Computed values

monoclinic NiPt₅Si₆ (#12) was studied in BEEF-vdW, where its N(E) within ~0.4 eV of E_F equals 0.359 states/eV per atom. tetragonal PtCo₄Ir₂GeSi₄ (#107) was studied in r2SCAN, where its N(E) within ~0.4 eV of E_F equals 0.332 states/eV per atom, its spin polarization near the Fermi level equals -13.71 % and its highest spin moment of any atom equals 0.882 μ_B.